Simulation summary

* layer of I adatoms on the Si-terminated (10-11) surface of hexagonal MoSi₂, cell cross-section 1.07 nm^2: RPBE//rev-vdW-DF2 (remark: not checked against measurements; the surface itself rearranges) mean formation energy per adsorbate (7.5 per nm², against I2(g)) -0.56 eV, mean formation energy per adsorbate (8.4 per nm², against I2(g)) -0.45 eV